- Ta2Mo [C2/m]: r2SCAN volume 17.1 Å³ per atom
- Ge2PtS2Te2, sheet: PBEsol electron affinity 4.87 eV